Computed values

We ran SCAN+rVV10 on the cobalt bismuth oxide CoBiO3 (Pm-3m, no. 221) and found that its magnetization M is 0.0 Bohr magnetons per atom.

As measured, unstrained TiCo2Sn (L2_1 Heusler, Fm-3m) has a saturation moment per atom of 0.5 μB. When Heusler TiCo2Sn ((110) in-plane biaxial strain of +3%, no out-of-plane cell relaxation) is calculated with LDA, the magnetization M is 0.4 Bohr magnetons per atom.

We ran HSE06 on RuAl4Ni5 intermetallic (P3m1, no. 156) (same cell size and shape as RuCo4Ni5) and found that its magnetization M is 0.3 Bohr magnetons per atom.

When CeAu2In (Fm-3m) is calculated with PBEsol+SOC, the magnetization M is 0.1 Bohr magnetons per atom.

When Ti3Cu4 intermetallic (I4/mmm, no. 139) is calculated with MS-B86bl, the magnetization M is 0.1 Bohr magnetons per atom.

We ran revPBE0 on the zinc manganese titanium oxide ZnMn2TiO6 (R3, no. 146) (biaxial ε∥ = +0.75%, (0001) plane) and found that its magnetization M is 0.2 Bohr magnetons per atom.

We ran PBEsol+U+SOC on the europium zinc hydride Eu2ZnH6 (P-3m1, no. 164) and found that its magnetization M is 1.5 Bohr magnetons per atom.

We ran SOGGA11 on Fe5Ir intermetallic (Amm2, no. 38) (remark: doubtful: the cell isn't fully relaxed) and found that its magnetization M is 0.0 Bohr magnetons per atom.

When Pu3Pb intermetallic (P4mm, no. 99) is calculated with r²SCAN, the magnetization M is 0.0 Bohr magnetons per atom.

We ran TPSS on NbFeIrNi intermetallic (Pmmm, no. 47) (biaxial ε∥ = -3%, (001) plane) and found that its magnetization M is 0.4 Bohr magnetons per atom.

We ran r²SCAN on MnPd8 intermetallic (I4/mmm, no. 139) (remark: doubtful: two programs disagree under PBEsol) and found that its magnetization M is 0.8 Bohr magnetons per atom.

We ran r²SCAN on the zirconium tantalum nickel silicide ZrTaNi2Si4 (P4mm, no. 99) and found that its magnetization M is 0.2 Bohr magnetons per atom.

We ran PBEsol on TiRhCoPb intermetallic (R3m, no. 160) and found that its magnetization M is 0.0 Bohr magnetons per atom.

When RbFeGaF6 (P312) is calculated with PBEsol, the magnetization M is 0.4 Bohr magnetons per atom.

Experiment gives Fe0.2Co0.8 (alloy) a saturation moment per atom of 1.95 μB. When Co4Fe intermetallic (R-3m, no. 166) is calculated with r²SCAN, the magnetization M is 2.0 Bohr magnetons per atom.

We ran r²SCAN on the chromium oxide CrO (P4_2/mmc, no. 131) (biaxial ε∥ = -1.6%, (001) plane) and found that its magnetization M is 0.0 Bohr magnetons per atom.

We ran HSE06 on VZrS2Se2 (P-3m1, no. 164) (at 3 GPa) and found that its magnetization M is 0.2 Bohr magnetons per atom.

When Fe2AgGa3 intermetallic (P4/mmm, no. 123) (AFM stacking of FM (110) layers) is calculated with PBEsol, the magnetization M is 0.0 Bohr magnetons per atom.

We ran GAM on the tungsten iron sulfide W3FeS4 (P-1, no. 2) and found that its magnetization M is 0.5 Bohr magnetons per atom.

We ran PBEsol on Ba2MnZn2As2O2 (I4/mmm, no. 139) (ferromagnetic) and found that its magnetization M is 0.5 Bohr magnetons per atom.

We ran PBEsol+SOC on MnNiSn intermetallic (F-43m, no. 216) and found that its magnetization M is 1.1 Bohr magnetons per atom.

We ran HSE06 on Sr2VInAl2S8 (P-42m) and found that its magnetization M is 0.1 Bohr magnetons per atom.

When the cadmium manganese germanide CdMnGe (P4/nmm, no. 129) is calculated with r²SCAN, the magnetization M is 0.0 Bohr magnetons per atom.

As measured, LaFeO3 (orthorhombic perovskite, Pnma) has a saturation moment per atom of 0.0088 μB (single crystal, in a saturating field, weak ferromagnetic moment of canted antiferromagnet). When the lanthanum iron oxide LaFeO3 (R-3c, no. 167) (collinear uudd ordering) is calculated with r²SCAN, the magnetization M is 0.0 Bohr magnetons per atom.